Calculated properties

## perovskite-phase SrHfO3, single-domain (110) film, -2% biaxial epitaxial strain, Pnma, apc ≤ bpc, at 0 K and constant strain
PBEsol results
remark: not checked against measurements
smallest eigenvalue of the static dielectric tensor: 23.1
intermediate principal value of the static permittivity tensor: 24.2
largest principal static dielectric constant: 29.8

## RP-phase Sr4Ti3O10 with 4 Ca_Sr per 2 f.u., lowest arrangement found, stress-free, space group Aea2, the ideal Ruddlesden-Popper cell's axes a ≤ b, single domain at 0 K and fixed strain
LDA results
remark: the same calculation in r2SCAN+rVV10 missed its lab check; the Ruddlesden-Popper cell can't hold tilts that may lower it; the cell is polar, so this may be a frozen ferroelectric's response
smallest eigenvalue of the static dielectric tensor: 34.6
intermediate principal value of the static permittivity tensor: 80.2
largest principal static dielectric constant: 101

## Sc-substituted anatase TiO2 with 2 Sc on the Ti sublattice and 1 vacancy on the O sublattice per 8 f.u., most stable of the configurations tested, unstressed P1 structure, axes as in ideal anatase with a ≤ b, single-domain constant-strain values at 0 K
r2SCAN+rVV10 with PBEsol's Born charges and ε∞ results
remark: this method missed its lab check; the anatase cell is probably only metastable; the anatase cell is partly reconstructed
smallest eigenvalue of the static dielectric tensor: 17.7
intermediate principal value of the static permittivity tensor: 21.0
largest principal static dielectric constant: 27.9

## rutile-type TiO2 with 3 Sn substituted for Ti per 8 formula units, one quasi-random cell, stress-free, space group Imm2, the ideal rutile cell's axes a ≤ b, single domain at 0 K and fixed strain
r2SCAN+rVV10 with PBEsol's Born charges and ε∞ results
remark: this method missed its lab check; functionals give different space groups; the cell is polar, so this may be a frozen ferroelectric's response; undoped rutile TiO2 comes out much too soft
smallest eigenvalue of the static dielectric tensor: 45.4
intermediate principal value of the static permittivity tensor: 51.7
largest principal static dielectric constant: 53.6

## perovskite CaTiO3 with 1 Al for Ti and 1 interstitial H in 8 formula units, lowest arrangement found, stress-free, space group P1, pseudocubic axes a ≤ b ≤ c, single domain at 0 K and fixed strain
r2SCAN+rVV10 with PBEsol's Born charges and ε∞ results
remark: this method missed its lab check; the cell is polar, so this may be a frozen ferroelectric's response; r2SCAN+rVV10 overestimates undoped CaTiO3's permittivity
smallest eigenvalue of the static dielectric tensor: 92.5
intermediate principal value of the static permittivity tensor: 154
largest principal static dielectric constant: 165

## rutile TiO2 with 1 Y_Ti and 1 H_i per 16-f.u. cell, lowest-energy arrangement identified, unstressed, P1, a ≤ b in the ideal rutile setting, single-domain constant-strain response at 0 K
PBEsol results
remark: the same calculation in r2SCAN+rVV10 missed its lab check; the rutile cell can't hold a distortion that may lower it; the cell is polar, so this may be a frozen ferroelectric's response; undoped rutile TiO2 comes out much too soft
smallest eigenvalue of the static dielectric tensor: 178
intermediate principal value of the static permittivity tensor: 249
largest principal static dielectric constant: 319

## rutile TiO2 with 1 Al_Ti and 1 H_i per 8-f.u. cell, lowest-energy configuration found, (110) film under -2% biaxial strain, space group P1, ideal rutile axes with a ≤ b, single domain, constant strain, 0 K
LDA results
remark: the same calculation in r2SCAN+rVV10 missed its lab check; the cell is polar, so this may be a frozen ferroelectric's response; undoped rutile TiO2 comes out much too soft
smallest eigenvalue of the static dielectric tensor: 40.8
intermediate principal value of the static permittivity tensor: 50.6
largest principal static dielectric constant: 77.4

## perovskite-phase LaLuO3, film with -1% equibiaxial strain in the (001) plane, P21/m symmetry, axes apc ≤ bpc, monodomain, cell fully clamped, 0 K
r2SCAN+rVV10 with PBEsol's Born charges and ε∞ results
remark: not checked against measurements
smallest eigenvalue of the static dielectric tensor: 24.5
intermediate principal value of the static permittivity tensor: 29.4
largest principal static dielectric constant: 30.9

## Y/Al co-doped SrTiO3 perovskite (4 Y replacing Sr and 4 Al replacing Ti per 8 f.u.), monodomain at 0 K and constant strain, one unstressed quasi-random configuration, SG P1, pseudocubic lattice parameters a ≤ b ≤ c
r2SCAN+rVV10 with PBEsol's Born charges and ε∞ results
remark: this method missed its lab check; the cell is polar, so this may be a frozen ferroelectric's response; omits the quantum motion that keeps real SrTiO3 non-polar
smallest eigenvalue of the static dielectric tensor: 40.9
intermediate principal value of the static permittivity tensor: 44.6
largest principal static dielectric constant: 51.7

## a (100) superlattice of rutile TiO2 and SiO2, 3 and 3 cation planes in turn, stress-free, space group P2/m, the ideal rutile cell's axes, single domain at 0 K and fixed strain
LDA results
remark: the same calculation in r2SCAN+rVV10 missed its lab check; undoped rutile TiO2 comes out much too soft
smallest eigenvalue of the static dielectric tensor: 21.3
intermediate principal value of the static permittivity tensor: 30.3
largest principal static dielectric constant: 79.3

## rutile TiO2, (111) film strained 25% of the way to the lattice of WO2, space group C2/c, the ideal rutile cell's axes a ≤ b, single domain at 0 K and fixed strain
r2SCAN+rVV10 with PBEsol's Born charges and ε∞ results
remark: this method missed its lab check; undoped rutile TiO2 comes out much too soft
smallest eigenvalue of the static dielectric tensor: 156
intermediate principal value of the static permittivity tensor: 162
largest principal static dielectric constant: 329

## perovskite SrTiO3 with 1 Ba for Sr in 4 formula units, (111) film at 0% biaxial strain, space group Pm, pseudocubic axes a ≤ b ≤ c, single domain at 0 K and fixed strain
LDA results
remark: the same calculation in r2SCAN+rVV10 missed its lab check; a very soft mode makes the permittivity uncertain normal to the film; for one orientation of the dopants; the cell is polar, so this may be a frozen ferroelectric's response; its symmetry isn't settled; omits the quantum motion that keeps real SrTiO3 non-polar
smallest eigenvalue of the static dielectric tensor: 245
intermediate principal value of the static permittivity tensor: 444
largest principal static dielectric constant: 640

## rutile TiO2 with 2 Sr_Ti and 2 V_O per 8-f.u. cell, lowest-energy arrangement identified, unstressed, P1, a ≤ b in the ideal rutile setting, single-domain constant-strain response at 0 K
PBEsol results
remark: the same calculation in r2SCAN+rVV10 missed its lab check; the rutile cell is probably only metastable; the rutile cell is partly reconstructed; functionals give different forms of the rutile cell; undoped rutile TiO2 comes out much too soft
smallest eigenvalue of the static dielectric tensor: 11.7
intermediate principal value of the static permittivity tensor: 21.2
largest principal static dielectric constant: 28.0

## (111)-oriented rock-salt SrO/BaO superlattice, alternating 2 and 1 cation layers, zero-stress cell, space group P-3m1, pseudocubic axes a ≤ b ≤ c, single domain, 0 K, constant strain
PBEsol results
remark: not checked against measurements
smallest eigenvalue of the static dielectric tensor: 28.2
intermediate principal value of the static permittivity tensor: 30.5
largest principal static dielectric constant: 30.5

## rutile TiO2 with 1 La for Ti and 1 Sb for Ti in 8 formula units, lowest arrangement found, stress-free, space group C2, the ideal rutile cell's axes a ≤ b, single domain at 0 K and fixed strain
r2SCAN+rVV10 with PBEsol's Born charges and ε∞ results
remark: this method missed its lab check; the rutile cell is partly reconstructed; functionals give different forms of the rutile cell; the cell is polar, so this may be a frozen ferroelectric's response; undoped rutile TiO2 comes out much too soft
smallest eigenvalue of the static dielectric tensor: 21.3
intermediate principal value of the static permittivity tensor: 38.8
largest principal static dielectric constant: 51.9

## Ta/N co-doped SrTiO3 perovskite (1 Ta replacing Ti and 1 N replacing O per 8 f.u.), stress-free P1 cell, most stable ordering found, pseudocubic frame with a ≤ b ≤ c, single-domain state at 0 K, strain held fixed
r2SCAN+rVV10 with PBEsol's Born charges and ε∞ results
remark: this method missed its lab check; a very soft mode makes the permittivity uncertain along one axis; the cell is polar, so this may be a frozen ferroelectric's response; omits the quantum motion that keeps real SrTiO3 non-polar
smallest eigenvalue of the static dielectric tensor: 107
intermediate principal value of the static permittivity tensor: 254
largest principal static dielectric constant: 350